DFT results

crystal & symmetry & case & method & result \\
\hline
GaBAsSb & R3m & - & PET-OMat-S (machine-learned potential) & minimum optical phonon frequency ω$_{min}$ at the Γ point (imaginary modes negative) 30.54 cm^-1 \\
PtCuAl$_{3}$ & P3m1 & +1% biaxial strain in the (0001) plane & r2SCAN meta-GGA & minimum optical phonon frequency ω$_{min}$ at the Γ point (imaginary modes negative) 111.2 cm^-1 \\
FePt2Ni & P4/mmm & - & EAM (force field) & minimum optical phonon frequency ω$_{min}$ at the Γ point (imaginary modes negative) 101.5 cm^-1 \\
TaMoCo$_{6}$ & P4/mmm & - & SevenNet-0 (machine-learned potential) & minimum optical phonon frequency ω$_{min}$ at the Γ point (imaginary modes negative) 89.66 cm^-1 \\
CaPbTi2O6 & P4mm & - & DFT (PBEsol) & minimum optical phonon frequency ω$_{min}$ at the Γ point (imaginary modes negative) 72.36 cm^-1; average high-frequency dielectric constant 6.419; long-wavelength index of refraction (isotropic average) 2.534; birefringence n$_{∥}$ − n$_{⊥}$ relative to the optic axis -0.137 \\
AgCo2 & P-3m1 & - & r2SCAN meta-GGA & minimum optical phonon frequency ω$_{min}$ at the Γ point (imaginary modes negative) 61.99 cm^-1 \\
tiemannite (HgSe) & - & +3% biaxial strain in the (001) plane & Stillinger-Weber (force field) & minimum optical phonon frequency ω$_{min}$ at the Γ point (imaginary modes negative) 209.6 cm^-1 \\
Sb$_{2}$S$_{3}$ & - & free-standing 2D crystal, +0.5% biaxial strain in its plane & PET-OMat-S (machine-learned potential) & minimum optical phonon frequency ω$_{min}$ at the Γ point (imaginary modes negative) 45.51 cm^-1 \\
ordered CdS$_{0.5}$Se$_{0.5}$ & P3m1 & - & r2SCAN meta-GGA & minimum optical phonon frequency ω$_{min}$ at the Γ point (imaginary modes negative) 37.74 cm^-1 \\
ordered Sc$_{0.5}$In$_{0.5}$N & C2/m & - & DFT (PBEsol) & minimum optical phonon frequency ω$_{min}$ at the Γ point (imaginary modes negative) 115.1 cm^-1 \\
ordered Sn$_{0.25}$Ge$_{0.75}$ & P3m1 & - & DFT (PBEsol) & minimum optical phonon frequency ω$_{min}$ at the Γ point (imaginary modes negative) 37.12 cm^-1 \\
Cd$_{2}$HgF$_{6}$ & P-3m1 & - & DFT (PBEsol) & minimum optical phonon frequency ω$_{min}$ at the Γ point (imaginary modes negative) 59.29 cm^-1; average high-frequency dielectric constant 3.213; long-wavelength index of refraction (isotropic average) 1.792 \\